Computed values

When the gas-phase reaction Mo2O4I4 → 2 MoO2I2 is calculated with optB88-vdW//PBE0-D3(BJ) (remark: not checked against measurements), the reaction enthalpy for dissociation at 298 K is 25.6 kJ/mol.

We ran rev-vdW-DF2 on an ordered monolayer of the phosphonic acid C12H27O3P (R-PO(OH)2 → RPO3H* + ½ H2, R = dodecyl) on unfunctionalized TiN(100) (2-molecule cell, 4.48 molecules/nm²) (remark: not checked against measurements) and found that its energy change per molecule on reaction of the gas with the uncoated surface (negative if energy is released) is -4.01 eV, its area-normalised energy of reaction between the uncoated substrate and the vapour (negative when exothermic) is -18.0 eV/nm² and its work function of the unfunctionalized surface is 3.19 eV.

We ran RPBE//rev-vdW-DF2 on the decomposition of CH2N* into CH2* and N* over Hf/N-terminated HfN(100) (remark: the program warned about an electronic state) and found that its Ea from the adsorbed reactant is 1.97 eV.

We ran ωB97X-D3(BJ) on the gas-phase ligand exchange Ga(CH3)3 + Si2H6 → GaH(CH3)2 + CH3SiH2SiH3 and found that its S(products) − S(reactants) at 298 K and 1 bar is 13.3 J/(mol K) and its zero-point energy correction to the reaction enthalpy is 1.3 kJ/mol.

When Ti at the B position in c-BP is calculated with r2SCAN, the unpaired-spin count for q = +1 is 0.0 and the unpaired-spin count for q = 0 is 1.

We ran RPBE on B migration by the interstitial mechanism in Pt (space group Fm-3m) (path: the lowest for long-range travel) (remark: the same calculation in PBEsol missed its lab check) and found that its migration volume ΔVm = ∂Em/∂P is 2.9 Å³, its minimum ∂Em/∂ε_biax over orientations, (111) plane, tensile strain positive is -225 meV/%, its strain derivative of the migration barrier for biaxial strain in the (111) plane (tensile positive), maximum over orientations is 34 meV/% and its strain derivative of the migration barrier for uniaxial stress along [100] (tensile strain positive) is -7 meV/%.

We ran r2SCAN+rVV10//rev-vdW-DF2 on the reaction MoCp2* → Mo(cyclo[CCHCHCHCH])(Cp)* + H* on Si-terminated Mo3Si(110) (remark: this method puts whole depositions too far uphill) and found that its reaction energy with each species adsorbed separately is -0.87 eV.

When MoCl2* + H* → MoCl* + HCl* on Mo(321) is calculated with rev-vdW-DF2 (remark: this method puts whole depositions too far uphill), the reaction energy with each species adsorbed separately is 2.42 eV.

When the second transition state in the aqueous cleavage of the Si-O bond of SiF3-OSi(CH3)3 (a cluster model of a silylated oxide or low-k film) by water (helped by H3PO4) (3 further explicit waters, etchant at 1 mol/L, associative path; at this point: H transfer) is calculated with B3LYP-D4/C-PCM, the r(Si–O_leaving) is 1.632 Å and the imaginary frequency magnitude is 98 cm-1.

We ran r2SCAN+rVV10//rev-vdW-DF2 on the reaction Rh(Me-amd)* + H* → Rh* + HMe-amd* on Al/Rh-terminated RhAl(110) (HMe-amd: N,N'-dimethylacetamidine, Me-amd: N,N'-dimethylacetamidinate) (remark: the same calculation in rev-vdW-DF2 missed its lab check; the saddle is only one stage's, and another may be higher; a lower path, on which other bonds change too, may exist; DFT didn't follow the whole path) and found that its reaction barrier referenced to the separately adsorbed reactants is 1.49 eV.

When the conversion of aqueous [Cd(H2O)7]²⁺ to [Cd(C2H4NO2)(H2O)4]⁺ with uptake of one C2H4NO2⁻ and loss of 3 H2O (ligand, in any protonation state: glycinate) is calculated with ωB97M-V/SMD//B3LYP-D4 with 12 explicit outer waters plus a DLPNO-CCSD(T) correction found without them (remark: the same calculation in ωB97M-V/SMD missed its lab check; the method's mean absolute error on like measurements is 2.3 log units), the lg K for complex formation at 25 °C is 8.1.

We ran ωB97M-V//ωB97X-D3(BJ) on the gas-phase dissociation BMeF2 → BF2 + CH3 (remark: not checked against measurements) and found that its bond dissociation energy (BDE) at 0 K is 4.77 eV.